Simulation summary

At the DFT (r2SCAN) level, a Zn atom (bonded to 5 O; to 4 O without the defect; 3.53 Å from the defect) at an O vacancy holding one H (charge +1; as H on metal; the missing O was bonded to 2 Ga and 1 Zn; nearest metals Zn at 2.0 Å, Ga at 2.5 Å, Ga at 3.3 Å, In at 3.6 Å and In at 3.7 Å) in low-density amorphous InGaZnO4 (4.75 g/cm³) (remark: such values missed their lab check; a learned potential made the glass; includes a lasting rearrangement of the glass) shows a quadrupole coupling C_Q of ⁶⁷Zn of 18.4 MHz and a field-gradient asymmetry η of 0.66.